r2SCAN gives Cd on Ga's site next to interstitial Ga in wurtzite GaN (space group P63mc) (in its lowest form at each charge) (remark: not checked against measurements) a minimum principal component of the elastic dipole tensor for q = 0 (positive = expansive) of 21.7 eV, an intermediate principal elastic dipole component, charge 0 (sign convention: positive = expansive) of 27.1 eV and a P_1 in the 0 charge state (elastic dipole principal values ordered P_1 ≥ P_2 ≥ P_3, positive for dilatation of the crystal) of 46.2 eV. LAK + defect scattering theory predicts that O_{i} in trigonal Pt2Al3 (space group P-3m1) (forcing a single Pt atom off its regular site) (remark: not checked against measurements; less reliable, as a host atom has left its site; spin-orbit coupling would change it) has an average residual resistivity per at.% over crystal directions, dilute limit of 36.0 μΩ cm per at.%. RPBE//rev-vdW-DF2 predicts that the reaction AlH2(EtCp)* → AlH2* + (EtCp)* on Al-terminated NiAl(100) (remark: this method puts whole depositions too far uphill; an adsorbate's ring lies on the surface, and has nearly left its metal) has a reaction energy for separately adsorbed reactants and products of -0.83 eV. rev-vdW-DF2 on r2SCAN+rVV10 geometries predicts that the reaction Si-O + CH3OH → Si-OCH3 + H-O of one molecule with one Si-O bond in organosilicate glass (SiCOH) with CH2 as a quarter of its bridges (modelled as Si32C16O48H32) (at one 1.64 Å bond picked for a low product, with the attacked Si bonded to 3 O and 1 C, and the leaving O to 2 Si at an angle of 135° to the bond) (remark: barely checked against measurements; the glass is a bond-switching model; probably about 0.2 eV too low, to judge by coupled cluster on molecules) has a transition-state energy relative to the gas-phase molecule and pristine glass of 1.07 eV and a barrier to reaction from the molecule's energetically most favourable state beside the bond of 1.46 eV. r2SCAN+rVV10 predicts that Ge(111) with a full top-site H termination (one H per top Ge atom) after adsorbing 2.4 HCl per nm² (1.25 nm^2 surface supercell) (remark: a rebuilt layer, which a real surface needn't reach; from a provisional projection) has a mean ICOHP per H–Ge bond, added H with 1 Ge neighbours of -5.99 eV and an average H–Ge ICOBI of added H atoms coordinated to 1 Ge of 0.94. r2SCAN+rVV10 + harmonic transition-state theory on rescaled r2SCAN geometries and vibrations gives P migration by the interstitial mechanism in TiC (space group Fm-3m) (at rest P takes a site of C and pushes that atom out, under 1 bar each of PH3 and H2, as if the solution stayed dilute and no compound formed) (remark: not checked against measurements; the lowest interstitial has a host atom off its site, which may take a high barrier to reach; in the undisturbed crystal it would dissolve less, bind to vacancies more strongly and perhaps move faster; a lower path may have been missed; reaching this path from the most stable site may cost more) a log10 P (permeability in atoms/m/s, T = 100 °C) of -77.8, a log10 P (permeability in atoms/m/s, T = 400 °C) of -32.8 and a log10 P (permeability in atoms/m/s, T = 800 °C) of -11.8. r2SCAN+rVV10 predicts that an N atom (bonded to 2 C and Mo, and to Cu of the surface; one of 2 alike) of intact adsorbed Mo(NtBu)2(NMe2)2 on bare Cu(111) (coverage 0.67 per nm²) has a shortest N–C bond length of 1.46 Å, a length of the longest nitrogen–carbon bond of 1.47 Å, a r(N-Mo) of 2.07 Å, a d(N–Cu_surf) of 2.09 Å and a Δz above the uppermost heavy atom of the adsorbate-free surface of 2.3 Å. LAK ΔSCF on r2SCAN geometries predicts that a metal with a share of the trapped electrons at interstitial H (charge -1; with two electrons trapped on metals) in amorphous In-Zn oxide (In:Zn = 1:2) (remark: not checked against measurements; a learned potential made the glass; without the cell's charged background, about 0.2 eV higher per unit of positive charge; most sites may ionize in a larger cell; most sites include a lasting rearrangement of the glass; most sites are probably less stable than at charge +1) has a site-averaged Zn 2p CLS (16 Zn sites, site BE minus mean Zn BE in the defect-free film) of -0.12 eV, a Zn 2p CLS (min. of 16 Zn sites, site BE minus average Zn BE in the defect-free film) of -0.89 eV and an E_b(Zn 2p, highest of 16 Zn sites) − E_b(Zn 2p, defect-free film mean) of 0.46 eV.